MoS2, 2D sheet, lattice fixed to that of MoSe2 by HSE06@PBE (remark: doubtful: the step to a band edge, which was taken from another method's bands, may not hold here) => theoretical Eg 1.53 eV
orthorhombic HfTi2VS8 (space group Pmmm, orthorhombic), (100) biaxial strain, ε = -2% by PBE => magnetization M 0.08 μB per atom